Computed values

We ran r2SCAN on the (211) surface of PtSO4 [Im-3m] and found that its surface energy is 0.2 J/m2. We ran r2SCAN on a FeAs₃(100) slab [No. 204] and found that its surface energy is 0.9 J/m2. When a marinite Li₂Mn(SO₄)₂(100) slab is calculated with r2SCAN, the surface energy is 0.6 J/m2. We ran r2SCAN on a ThMn₄C₄(211) slab [No. 87] and found that its surface energy is 1.6 J/m2.